Calculated properties

Cu7Co in I4/mmm; DFT (PBEsol); enthalpy of formation 0.09 eV atom⁻¹
HgRhSi2 in P4/nmm; hybrid DFT (HSE06); enthalpy of formation -0.21 eV atom⁻¹
Mg5SnS4Te2 in P3m1; MS0; enthalpy of formation -1.08 eV atom⁻¹
AsCl5 in P63/mmc; MS0 (remark: doubtful: it includes the strain energy of another functional's geometry); enthalpy of formation -0.49 eV atom⁻¹
SnHg4S2Te3 in I4mm; PET-OMAD-S (machine-learned potential); enthalpy of formation -0.10 eV atom⁻¹
BaAlInPo4 in P422; DFT (PBEsol); enthalpy of formation -0.58 eV atom⁻¹
Hg7Ag2 in P-31m; DFT (r2SCAN); enthalpy of formation 0.08 eV atom⁻¹
Pb2Te2Se in Cmcm; DFT (r2SCAN) (remark: doubtful: it relaxed to a cell whose proportions differ from the given one's by over 8%); enthalpy of formation -0.34 eV atom⁻¹
Ag2ZrSSe2 in Cmc2_1; DFT (r2SCAN); enthalpy of formation -0.79 eV atom⁻¹
Fe2Co2Al3Si in P4/mmm, P4/mmm configuration, 25% heteroatomic pairs; PET-OMat-S (machine-learned potential); enthalpy of formation -0.51 eV atom⁻¹
CaPbHfNbO6 in P4/nmm; DFT (PBEsol); enthalpy of formation -2.71 eV atom⁻¹
ordered Ba0.25Ca0.75S in Cmmm, Imma atomic arrangement; PET-OMat-S (machine-learned potential); enthalpy of formation -2.08 eV atom⁻¹